Computed values

At the r²SCAN level, orthorhombic V3CrB4 [Pmm2] shows a C44 of 235 GPa, a C55 of 232 GPa and a C66 of 294 GPa.